Simulation summary

| Crystal | Case | Method | Remark | Height h of Cl above the top atoms of the bare surface [Å] | Shortest Cl–Ti distance [Å] | Bader charge on Cl [e] |
|---|---|---|---|---|---|---|
| subsurface interstitial Cl under the Ti(0001) surface | 1.9 Cl atoms/nm², most stable site up to 2.15 Å deep | rev-vdW-DF2 | magnetic, but relaxed without spin | -0.49 | 2.32 | -1.28 |